With rev-vdW-DF2 with HSE06 band edges, we obtain for interstitial Ru in Ge4SeS3 [P-1] (an ordered alloy, with the pure elements as reservoirs) (remark: a lower state may be missing; not checked against measurements) a formation energy with Fermi level in mid gap of 1.49 eV and a most stable charge with Fermi level in mid gap of 0.00 e.
Calculations on interstitial palladium in monoclinic boron carbide [Cm, no. 8] (μ_i = μ_i(pure element) for every species) with r2SCAN with HSE06 band edges (remark: a lower state may be missing; not checked against measurements) yield a formation energy with Fermi level in mid gap of 5.72 eV and a most stable charge with Fermi level in mid gap of 0.00 e.
With HSE06, we obtain for manganese at the lead position in rock-salt lead selenide (μ_i = μ_i(pure element) for every species) (remark: a hybrid suits this metal reservoir poorly; not checked against measurements) a formation energy with Fermi level in mid gap of -1.07 eV, a most stable charge with Fermi level in mid gap of 0.00 e and a formation energy with Fermi level at valence band top (charge 0) of -1.07 eV.
With r2SCAN with HSE06 band edges, we obtain for interstitial cobalt in rhombohedral PZT 50/50 [R3m, no. 160] (μ_i = μ_i(pure element) for every species) (remark: a lower state may be missing; not checked against measurements) a formation energy with Fermi level in mid gap of 1.01 eV and a most stable charge with Fermi level in mid gap of 2 e.
Calculations on interstitial silver in orthorhombic ordered Mg0.5Zn0.5O [Pmc21, no. 26] (ordered alloy, elemental reference states for all atomic chemical potentials) with rev-vdW-DF2 with HSE06 band edges (remark: a lower state may be missing; not checked against measurements) yield a formation energy with Fermi level in mid gap of 3.36 eV and a most stable charge with Fermi level in mid gap of 1 e.
Calculations on platinum at the niobium position in B-niobium(V) oxide [C2/c, no. 15] (μ_i = μ_i(pure element) for every species) with rev-vdW-DF2 with HSE06 band edges (remark: not checked against measurements) yield a formation energy with Fermi level in mid gap of 8.68 eV and a most stable charge with Fermi level in mid gap of -1 e.
With HSE06, we obtain for interstitial manganese in tetragonal ordered AlSb0.5As0.5 [P-4m2, no. 115] (ordered alloy, elemental reference states for all atomic chemical potentials) (remark: a lower state may be missing; a hybrid suits this metal reservoir poorly; not checked against measurements) a formation energy with Fermi level in mid gap of 0.74 eV, a most stable charge with Fermi level in mid gap of 2 e, a formation energy with Fermi level at valence band top (charge +2) of -0.60 eV and a formation energy with Fermi level at valence band top (charge +1) of 0.26 eV.
With r2SCAN+rVV10 with HSE06 band edges, we obtain for C on Cd's site in zinc-blende CdTe [F-43m] (with the pure elements as reservoirs) (remark: not checked against measurements) a formation energy with Fermi level in mid gap of 6.04 eV and a most stable charge with Fermi level in mid gap of 0.00 e.
With HSE06, we obtain for cobalt at the tantalum position in ferroelectric lithium tantalate (μ_i = μ_i(pure element) for every species) (remark: a hybrid suits this metal reservoir poorly; not checked against measurements) a formation energy with Fermi level in mid gap of 7.72 eV, a most stable charge with Fermi level in mid gap of -2 e, a formation energy with Fermi level at valence band top (charge +4) of 5.13 eV, a formation energy with Fermi level at valence band top (charge +3) of 6.13 eV, a formation energy with Fermi level at valence band top (charge -1) of 11.72 eV and a formation energy with Fermi level at valence band top (charge -3) of 15.98 eV.
Calculations on Sc on Mo's site in 2H-MoS2 [P63/mmc] (with the pure elements as reservoirs) with HSE06 (remark: a hybrid suits this metal reservoir poorly; not checked against measurements) yield a formation energy with Fermi level in mid gap of -0.19 eV.
Calculations on Te on As's site in Al4Sb3As [P-43m] (an ordered alloy, with the pure elements as reservoirs) with r2SCAN+rVV10 with HSE06 band edges (remark: not checked against measurements) yield a formation energy with Fermi level in mid gap of 0.27 eV and a most stable charge with Fermi level in mid gap of 1 e.
Calculations on beryllium at the aluminum position in cubic ordered Ga0.875Al0.125As [F-43m, no. 216] (ordered alloy, elemental reference states for all atomic chemical potentials) with r2SCAN with HSE06 band edges (remark: not checked against measurements) yield a formation energy with Fermi level in mid gap of 0.62 eV and a most stable charge with Fermi level in mid gap of -1 e.
Calculations on Sr on Al's site in InAl3As4 [P-43m] (an ordered alloy, with the pure elements as reservoirs) with rev-vdW-DF2 with HSE06 band edges (remark: not converged with the cell's size; not checked against measurements) yield a formation energy with Fermi level in mid gap of 0.93 eV and a most stable charge with Fermi level in mid gap of -1 e.
With r2SCAN with HSE06 band edges, we obtain for ruthenium at the barium position in rhombohedral BTO (μ_i = μ_i(pure element) for every species) (remark: not checked against measurements) a formation energy with Fermi level in mid gap of 7.41 eV and a most stable charge with Fermi level in mid gap of 2 e.
Calculations on chromium at the gallium position in cubic ordered Ga0.25Al0.75P [P-43m, no. 215] (ordered alloy, elemental reference states for all atomic chemical potentials) with r2SCAN with HSE06 band edges (remark: not checked against measurements) yield a formation energy with Fermi level in mid gap of 1.54 eV and a most stable charge with Fermi level in mid gap of 0.00 e.
Calculations on interstitial tungsten in tetragonal ordered Ga0.5Al0.5Sb [P-4m2, no. 115] (ordered alloy, elemental reference states for all atomic chemical potentials) with r2SCAN+rVV10 with HSE06 band edges (remark: a lower state may be missing; not checked against measurements) yield a formation energy with Fermi level in mid gap of 4.30 eV and a most stable charge with Fermi level in mid gap of 0.00 e.
Calculations on interstitial manganese in trigonal tellurium [P3121, no. 152] (μ_i = μ_i(pure element) for every species) with rev-vdW-DF2 with HSE06 band edges (remark: an unsure finite-size correction; a lower state may be missing; not checked against measurements) yield a formation energy with Fermi level in mid gap of 0.68 eV and a most stable charge with Fermi level in mid gap of 1 e.
With rev-vdW-DF2 with HSE06 band edges, we obtain for interstitial potassium in orthorhombic AsGeSe [Pnna, no. 52] (μ_i = μ_i(pure element) for every species) (remark: a lower state may be missing; not converged with the cell's size; not checked against measurements) a formation energy with Fermi level in mid gap of -0.97 eV and a most stable charge with Fermi level in mid gap of 1 e.
Calculations on tin at the phosphorus position in tetragonal ordered In0.5Al0.5P [P-4m2, no. 115] (μ_i = μ_i(pure element) for every species) with r2SCAN with HSE06 band edges (remark: not checked against measurements) yield a formation energy with Fermi level in mid gap of 2.50 eV and a most stable charge with Fermi level in mid gap of -1 e.
Calculations on gold at the yttrium position in monoclinic Al3N4Y [Cm, no. 8] (ordered alloy, elemental reference states for all atomic chemical potentials) with HSE06 (remark: a hybrid suits this metal reservoir poorly; not checked against measurements) yield a formation energy with Fermi level in mid gap of 6.32 eV, a most stable charge with Fermi level in mid gap of -1 e, a formation energy with Fermi level at valence band top (charge +2) of 4.38 eV, a formation energy with Fermi level at valence band top (charge 0) of 6.62 eV, a formation energy with Fermi level at valence band top (charge -1) of 8.18 eV and a formation energy with Fermi level at valence band top (charge -2) of 10.57 eV.
With HSE06, we obtain for silicon at the arsenic position in cubic ordered AlSb0.125As0.875 [F-43m, no. 216] (ordered alloy, 4b site with 4 Al nearest neighbors at an average distance of 2.48 Å, chemical potentials set to those of the pure elements) (remark: not checked against measurements) a formation energy with Fermi level in mid gap of 1.89 eV, a most stable charge with Fermi level in mid gap of -1 e and a formation energy with Fermi level at valence band top (charge -1) of 2.72 eV.
With HSE06, we obtain for interstitial argon in c-boron arsenide (μ_i = μ_i(pure element) for every species) (remark: a lower state may be missing; not converged with the cell's size; not checked against measurements) a formation energy with Fermi level in mid gap of 11.30 eV, a most stable charge with Fermi level in mid gap of 0.00 e and a formation energy with Fermi level at valence band top (charge 0) of 11.30 eV.
With HSE06, we obtain for interstitial potassium in cristobalite-like germanium diselenide [I-42d, no. 122] (μ_i = μ_i(pure element) for every species) (remark: a lower state may be missing; not checked against measurements) a formation energy with Fermi level in mid gap of -0.64 eV, a most stable charge with Fermi level in mid gap of 1 e and a formation energy with Fermi level at valence band top (charge +1) of -1.86 eV.
With rev-vdW-DF2 with HSE06 band edges, we obtain for interstitial hydrogen in alpha-niobium dioxide [I41/a, no. 88] (μ_i = μ_i(pure element) for every species) (remark: a lower state may be missing; not checked against measurements) a formation energy with Fermi level in mid gap of 0.52 eV and a most stable charge with Fermi level in mid gap of 1 e.
Calculations on iridium at the aluminum position in yttrium aluminum garnet (YAG) (Wyckoff 16a site with 6 O neighbours, mean distance 1.92 Å, chemical potentials set to the elemental phases) with r2SCAN with HSE06 band edges (remark: not checked against measurements) yield a formation energy with Fermi level in mid gap of 7.35 eV and a most stable charge with Fermi level in mid gap of 0.00 e.
Calculations on cobalt at the aluminum position in cubic ordered Ga0.75Al0.25P [P-43m, no. 215] (ordered alloy, elemental reference states for all atomic chemical potentials) with rev-vdW-DF2 with HSE06 band edges (remark: not checked against measurements) yield a formation energy with Fermi level in mid gap of 1.90 eV and a most stable charge with Fermi level in mid gap of -1 e.
Calculations on manganese at the tantalum position in anosovite-type tantalum(V) nitride (8f Wyckoff site, 6 N neighbours at a mean 2.09 Å, elemental reservoirs) with rev-vdW-DF2 with HSE06 band edges (remark: a lower state may be missing; not checked against measurements) yield a formation energy with Fermi level in mid gap of 3.60 eV and a most stable charge with Fermi level in mid gap of -1 e.
Calculations on interstitial K in ScAl7N8 [Cm] (an ordered alloy, with the pure elements as reservoirs) with rev-vdW-DF2 with HSE06 band edges (remark: a lower state may be missing; not converged with the cell's size; not checked against measurements) yield a formation energy with Fermi level in mid gap of 7.28 eV and a most stable charge with Fermi level in mid gap of 1 e.
Calculations on interstitial molybdenum in monoclinic BiSbTe3 [P2/m, no. 10] (ordered alloy, elemental reference states for all atomic chemical potentials) with r2SCAN+rVV10 with HSE06 band edges (remark: an unsure finite-size correction; a lower state may be missing; not checked against measurements) yield a formation energy with Fermi level in mid gap of 1.76 eV and a most stable charge with Fermi level in mid gap of 3 e.
With HSE06, we obtain for cadmium at the zirconium position in ordered Hf0.5Zr0.5O2 [Cmmm, no. 65] (μ_i = μ_i(pure element) for every species) (remark: a hybrid suits this metal reservoir poorly; not checked against measurements) a formation energy with Fermi level in mid gap of 7.82 eV, a most stable charge with Fermi level in mid gap of -2 e and a formation energy with Fermi level at valence band top (charge -2) of 13.17 eV.
With HSE06, we obtain for interstitial Cr in monoclinic As2Se3 [P21/c] (with the pure elements as reservoirs) (remark: a lower state may be missing; a hybrid suits this metal reservoir poorly; not checked against measurements) a formation energy with Fermi level in mid gap of -0.27 eV, a most stable charge with Fermi level in mid gap of 2 e, a formation energy with Fermi level at valence band top (charge +2) of -2.30 eV, a formation energy with Fermi level at valence band top (charge +1) of -1.03 eV and a formation energy with Fermi level at valence band top (charge -2) of 3.59 eV.
Calculations on interstitial boron in cubic ordered Mg0.75Cd0.25Te [P-43m, no. 215] (ordered alloy, elemental reference states for all atomic chemical potentials) with rev-vdW-DF2 with HSE06 band edges (remark: a lower state may be missing; not checked against measurements) yield a formation energy with Fermi level in mid gap of 4.11 eV and a most stable charge with Fermi level in mid gap of 1 e.